DFT results

[rVV10+SOC] MnZnSe2 in P-4m2, No. 115 (remark: not the ground state): magnetic moment per atom = 1.2 Bohr magnetons per atom
[HSE] HfZrMn4 in F-43m, No. 216, +0.5% uniaxial strain along [110]: magnetic moment per atom = 1.8 Bohr magnetons per atom
[optB88-vdW] NiCoS2 in P-4m2, No. 115, +1.5% uniaxial strain along [100], other dimensions held: magnetic moment per atom = 0.0 Bohr magnetons per atom
[HSE] MnWB4 in Immm: magnetic moment per atom = 0.8 Bohr magnetons per atom
[r2SCAN+SOC] Ti2Os in P-3m1, No. 164: magnetic moment per atom = 0.4 Bohr magnetons per atom
[r2SCAN+rVV10] CoC2N2S2 in C2/m, No. 12, at 1 GPa: magnetic moment per atom = 0.4 Bohr magnetons per atom
[TASK] CeAu2Al in Fm-3m, No. 225, on the lattice of CeAu2In: magnetic moment per atom = 0.2 Bohr magnetons per atom
[GGA-PBEsol] Sc2Co2MnCuGe4 in C222, No. 21: magnetic moment per atom = 0.2 Bohr magnetons per atom